First-principles data

Calculations on ordered Mg₀.₅Hg₀.₅GaAlS₃Se (space group P1) with r2SCAN yield a density of 3.918 g/cm³, a mean distance to the nearest neighbour of 2.317 Å, a lattice constant a of 6.518 Å, a lattice constant b of 6.546 Å, a lattice constant c of 7.888 Å and a mean distance from Hg to its 4 nearest neighbours of 2.589 Å.
With PBEsol, we obtain for U₂Sb₂BiAs (space group P4̄m2) a density of 11.09 g/cm³, a mean distance to the nearest neighbour of 3.026 Å, a mean distance from Bi to its 12 nearest neighbours of 3.278 Å and a mean distance from As to its 12 nearest neighbours of 3.278 Å.
With HSE06, we obtain for Al₅InAs₆ (space group P31m) a density of 4.076 g/cm³, a mean distance to the nearest neighbour of 2.471 Å, a lattice constant a of 7.025 Å, a lattice constant c of 6.666 Å, a mean distance from In to its 4 nearest neighbours of 2.626 Å and a mean distance from Al to its 4 nearest neighbours of 2.464 Å.
Calculations on BaYAuTe₃ (space group Cmcm) with r2SCAN yield a density of 6.898 g/cm³, a mean distance to the nearest neighbour of 2.953 Å, a lattice constant a of 4.483 Å, a lattice constant b of 15.06 Å, a lattice constant c of 11.49 Å and a mean distance from Au to its 4 nearest neighbours of 2.791 Å.
With r2SCAN, we obtain for ordered Hf₀.₅Zr₀.₅CoNiZn (space group P4̄m2) a density of 9.777 g/cm³, a mean distance to the nearest neighbour of 2.594 Å, a mean distance from Zr to its 8 nearest neighbours of 2.606 Å and a mean distance from Hf to its 8 nearest neighbours of 2.590 Å.
Calculations on Y₂VIr₂Rh (space group C2/m) with r2SCAN yield a density of 11.18 g/cm³, a mean distance to the nearest neighbour of 2.670 Å, a lattice constant a of 8.514 Å, a lattice constant b of 5.585 Å, a lattice constant c of 5.111 Å and a β of the conventional cell of 118.9 °.
With PBEsol, we obtain for CuAgPbTe3 (space group P1) a density of 6.778 g/cm³, a mean distance to the nearest neighbour of 2.628 Å, a mean distance from Cu to its 4 nearest neighbours of 2.536 Å and a mean distance from Ag to its 4 nearest neighbours of 2.730 Å.
With PBEsol, we obtain for ordered Sn₀.₂₅Ge₀.₇₅Se₀.₃₇₅S₀.₁₂₅Te₀.₅ (space group Pm) a density of 6.064 g/cm³, a mean distance to the nearest neighbour of 2.779 Å, a lattice constant a of 7.095 Å, a lattice constant b of 4.094 Å, a lattice constant c of 13.90 Å and a β of the conventional cell of 99.80 °.
With r2SCAN, we obtain for CaFeO₂Br (space group C2/m) a density of 3.980 g/cm³, a mean distance to the nearest neighbour of 2.212 Å, a lattice constant a of 10.21 Å, a lattice constant b of 3.856 Å, a lattice constant c of 9.057 Å and a β of the conventional cell of 103.3 °.
Calculations on ordered Hg₀.₂₅Zn₀.₂₅Cd₀.₅S (space group Amm2) with PBEsol yield a density of 5.471 g/cm³, a mean distance to the nearest neighbour of 2.430 Å, a lattice constant a of 4.039 Å, a lattice constant b of 8.110 Å, a lattice constant c of 11.47 Å and a mean distance from Zn to its 4 nearest neighbours of 2.370 Å.
Calculations on W₂IrRh₃Al₂ (space group I4mm) with r2SCAN yield a density of 13.72 g/cm³, a mean distance to the nearest neighbour of 2.604 Å, a lattice constant a of 3.998 Å, a lattice constant c of 13.97 Å, a mean distance from Rh to its 12 nearest neighbours of 2.713 Å and a mean distance from Ir to its 12 nearest neighbours of 2.714 Å.
With HSE06, we obtain for ordered Ta₁.₂₅Nb₀.₇₅O₃ (space group P1) a density of 8.425 g/cm³, a mean distance to the nearest neighbour of 2.015 Å, a lattice constant a of 6.699 Å, a lattice constant b of 6.699 Å, a lattice constant c of 6.715 Å and a mean distance from Nb to its 5 nearest neighbours of 2.172 Å.
Calculations on Ru4Pd4SbAs3 (space group P-43m) with r2SCAN yield a density of 9.870 g/cm³, a mean distance to the nearest neighbour of 2.504 Å, a lattice constant a of 5.828 Å, a mean distance from Sb to its 8 nearest neighbours of 2.593 Å and a mean distance from As to its 8 nearest neighbours of 2.501 Å.
With r2SCAN, we obtain for PdAu₃Al₄ (space group Cc) a density of 9.996 g/cm³, a mean distance to the nearest neighbour of 2.555 Å, a lattice constant a of 7.055 Å, a lattice constant b of 11.95 Å, a lattice constant c of 7.259 Å and a β of the conventional cell of 119.1 °.
Calculations on Sn2Ge8SeS5Te4 (space group Amm2) with r2SCAN yield a density of 5.257 g/cm³, a mean distance to the nearest neighbour of 2.605 Å, a lattice constant a of 5.771 Å, a lattice constant b of 5.771 Å, a lattice constant c of 29.74 Å and a mean distance from Se to its nearest neighbour of 2.590 Å.
Calculations on Ni₃RuCo₄Si₃Ge (space group Pm) with r2SCAN yield a density of 8.306 g/cm³, a mean distance to the nearest neighbour of 2.335 Å, a lattice constant a of 4.938 Å, a lattice constant b of 3.754 Å, a lattice constant c of 7.223 Å and a β of the conventional cell of 90.70 °.
With PBEsol, we obtain for B₆P (boron subphosphide) (space group R3̄m) a density of 2.622 g/cm³, a mean distance to the nearest neighbour of 1.762 Å, a lattice constant a of 5.971 Å, a lattice constant c of 11.79 Å and a mean distance from P to its 3 nearest neighbours of 1.909 Å. Measurements on B6P (R-3m) find a density of 2.6 g/cm³ (rhombohedral) and a = 5.984, c = 11.85 Å (rhombohedral).
With HSE06, we obtain for Ba₂CaAlGaP₄ (space group Cm) a density of 3.950 g/cm³, a mean distance to the nearest neighbour of 2.609 Å, a lattice constant a of 15.66 Å, a lattice constant b of 4.024 Å, a lattice constant c of 7.595 Å and a β of the conventional cell of 109.9 °.
Calculations on BaSrScBiO₆ (space group R3) with PBEsol yield a density of 6.726 g/cm³, a mean distance to the nearest neighbour of 2.195 Å, a lattice constant a of 5.873 Å, a lattice constant c of 14.25 Å, a mean distance from Ba to its 12 nearest neighbours of 2.940 Å and a mean distance from Sr to its 12 nearest neighbours of 2.933 Å.
With PBEsol, we obtain for MgCo2AsP (space group Fmm2) a density of 6.088 g/cm³, a mean distance to the nearest neighbour of 2.341 Å, a mean distance from P to its 5 nearest neighbours of 2.205 Å and a mean distance from As to its 5 nearest neighbours of 2.304 Å.
With PBEsol, we obtain for AgAu3Al2 (space group Amm2) a density of 12.96 g/cm³, a mean distance to the nearest neighbour of 2.696 Å, a lattice constant a of 4.674 Å, a lattice constant b of 4.670 Å, a lattice constant c of 8.837 Å and a mean distance from Au to its 14 nearest neighbours of 2.952 Å.
With HSE06, we obtain for Ga₂S₅ (space group I4/m) a density of 3.322 g/cm³, a lattice constant a of 6.952 Å, a lattice constant c of 6.200 Å and a mean distance from S to its 3 nearest neighbours of 2.345 Å.
Calculations on MgSc₂Si₂ (space group P4/mbm) with r2SCAN yield a density of 3.032 g/cm³, a mean distance to the nearest neighbour of 2.599 Å, a lattice constant a of 6.885 Å, a lattice constant c of 3.936 Å and a mean distance from Si to its 9 nearest neighbours of 2.764 Å.
Calculations on LaLu₃O₄Bi₄S₈ (space group I4mm) with r2SCAN+D3(BJ) yield a density of 7.103 g/cm³, a mean distance to the nearest neighbour of 2.451 Å, a lattice constant a of 5.517 Å, a lattice constant c of 27.96 Å, a mean distance from Lu to its 4 nearest neighbours of 2.208 Å and a mean distance from La to its 4 nearest neighbours of 2.388 Å.
With r2SCAN, we obtain for ordered VNi₅As₀.₅P₀.₅ (space group I4/mmm) a density of 8.087 g/cm³, a mean distance to the nearest neighbour of 2.327 Å, a lattice constant a of 5.074 Å, a lattice constant c of 12.68 Å, a mean distance from As to its 8 nearest neighbours of 2.306 Å and a mean distance from P to its 8 nearest neighbours of 2.246 Å.
With r2SCAN, we obtain for ordered Ta₀.₅Nb₀.₅As₀.₇₅P₁.₂₅ (space group P1) a density of 7.632 g/cm³, a mean distance to the nearest neighbour of 2.508 Å, a lattice constant a of 4.824 Å, a lattice constant b of 6.674 Å, a lattice constant c of 6.929 Å and a mean distance from As to its 6 nearest neighbours of 2.670 Å.
Calculations on Ba₄GeTeBr₂ (space group P2/m) with r2SCAN yield a density of 4.571 g/cm³, a mean distance to the nearest neighbour of 3.346 Å, a lattice constant a of 8.308 Å, a lattice constant b of 4.920 Å, a lattice constant c of 8.600 Å and a β of the conventional cell of 110.0 °.
Calculations on ordered Ta₀.₂₅Nb₀.₇₅Se₂ (space group Imm2) with r2SCAN+D3(BJ) yield a density of 6.785 g/cm³, a mean distance to the nearest neighbour of 2.590 Å, a lattice constant a of 3.452 Å, a lattice constant b of 25.82 Å, a lattice constant c of 5.994 Å and a mean distance from Ta to its 6 nearest neighbours of 2.592 Å.
With r2SCAN, we obtain for V₁₂Co₃Pd (space group Fm3̄) a density of 7.325 g/cm³, a mean distance to the nearest neighbour of 2.383 Å, a lattice constant a of 9.326 Å, a mean distance from Co to its 12 nearest neighbours of 2.590 Å and a mean distance from Pd to its 12 nearest neighbours of 2.657 Å.
With r2SCAN, we obtain for Yb2Ni4AsP3 (space group Amm2) a density of 8.717 g/cm³, a mean distance to the nearest neighbour of 2.400 Å, a lattice constant a of 5.516 Å, a lattice constant b of 5.481 Å, a lattice constant c of 9.435 Å and a mean distance from P to its 5 nearest neighbours of 2.265 Å.
Calculations on Co₃PtNi₂Cu₂Al₈ (space group I4mm) with r2SCAN yield a density of 7.042 g/cm³, a mean distance to the nearest neighbour of 2.486 Å, a lattice constant a of 4.100 Å, a lattice constant c of 23.35 Å, a mean distance from Co to its 8 nearest neighbours of 2.494 Å and a mean distance from Pt to its 8 nearest neighbours of 2.559 Å.
Calculations on TaV₇Cr₂Mn₂ (space group I4mm) with r2SCAN yield a density of 8.130 g/cm³, a mean distance to the nearest neighbour of 2.501 Å, a lattice constant a of 4.131 Å, a lattice constant c of 17.99 Å, a mean distance from V to its 14 nearest neighbours of 2.726 Å and a mean distance from Ta to its 14 nearest neighbours of 2.754 Å.